Q: What does HSE06@PBE give for In2ZnGeO6 in No. 148?
A: The calculated direct gap Eg,dir is 2.775 eV.